DFT results

compound  space group  system  method  remark  result
ZnO  P63mc  I1 stacking fault on (0001), under 2% compressive biaxial strain in the plane  LDA on r²SCAN geometries  not checked against measurements  planar fault energy 18.2 mJ/m²
(OH + H)/Ge(100)-(2×1) with one pair on every dimer and all pairs oriented alike along the row  -  band of the bend of OH bonded to Ge (mixed with the rock of CH3 bonded to C; the higher in wavenumber of 2 such; one mode per cell) at the reacting site after the step O-H* + Hf(NEtMe)4 → O-Hf(NEtMe)3* + HNEtMe, simulation cell of 1.3 nm²  rev-vdW-DF2  not checked against measurements; the product may have lower forms  infrared intensity I<sub>⊥</sub> (per cell, field perpendicular to the surface plane) 11 km/mol
hydroxylated monoclinic ZrO2(-111), with 4.5 bridging OH per nm²  -  O atom (in C3H5O2; bonded to C; accepting 2 H bonds from O) of reacted EtCOOH (split into C3H5O2 (on Zr) and H (on O)), coverage 0.75 per nm²  PBEsol ΔSCF on r²SCAN+rVV10 geometries  not checked against measurements; other products may be lower  core-level O 1s binding-energy shift (relative to O bonded to C in gaseous EtCOOH) -1.74 eV
TiCl<sub>4</sub>(ads) + AlH<sub>2</sub>(ads) → AlH<sub>2</sub>Cl(ads) + TiCl<sub>3</sub>(ads) on Al-terminated γ-TiAl(110)  -  -  harmonic transition-state theory on r²SCAN+rVV10//rev-vdW-DF2  the same calculation in rev-vdW-DF2 missed its lab check on barriers; a bond is so stretched that an adsorbate may be little more than its pieces; the energy of spin polarization is rev-vdW-DF2's; the slab's lower magnetic state isn't used  common logarithm of the rate constant of the back reaction in s⁻¹ per site, at 300 °C and unit coverages 8.9